Calculated properties

A surface Ru atom (bonded to H and 12 Ru; 2.1 Å below the adsorbate-free surface's top heavy atom; one of 3 alike) beside intact adsorbed SiH3(NEt2) on Ru(0001) with one fcc-bound H atom per top-layer Ru atom (adsorbate coverage of 0.99 per nm²) was studied in r2SCAN on r2SCAN+rVV10 geometries, where its Q_Bader of Ru (ground state) equals 0.04 e and its Bader charge of Ru with the core hole (hole charge included) equals -0.26 e.
an extra Ru atom in amorphous WO3 (charge +3, mean over cells' lowest sites) was studied in r²SCAN (remark: a learned potential made the glass), where its Bader charge of Ru equals 1.75 e and its net spin magnetization equals 3 μ_B.
Within r²SCAN, an extra Ru atom in amorphous SiBCN with 8% H (charge +1, mean over cells' lowest sites) (remark: the glass is a bond-switching model; the guest binds to a flaw of the glass in some cells; charge or spin leaves the guest in some cells) is found to have a Bader charge of Ru of 0.30 e.
Within r²SCAN, Ru interstitial in a-GeO2 (in the 0 charge state, mean over the most stable site of each cell) (remark: a learned potential made the glass) is found to have a Bader charge of Ru of 0.90 e and a net spin magnetization of 2 μ_B.
Within r2SCAN on r2SCAN+rVV10 geometries, a Ru atom (bonded to 7 C, and to 2 Al and Ru of the surface) of intact adsorbed (2,4-dimethylpentadienyl)(ethylcyclopentadienyl)ruthenium on bare (110) face of RuAl (adsorbate coverage of 1.00 per nm²) (remark: partly dissociated, with a bond stretched by over 18%) is found to have a Q_Bader of Ru (ground state) of -0.05 e, a Bader charge of Ru with the core hole (hole charge included) of -0.28 e and a ΔN_Bader of the adsorbate (core-hole state minus ground state, overestimates charge transfer) of 1.00.
Within r²SCAN, a Ru-for-Si substitution (Ru(Si)) in cubic Ni1 Si2 in Fm-3m is found to have a Bader charge on Ru of -0.54 e, a Ru magnetic moment of 0 μ_B, a relaxation volume of -3.3 Å³, a closest Ru-Si contact of 2.50 Å and a closest Ru-Ni contact of 2.59 Å.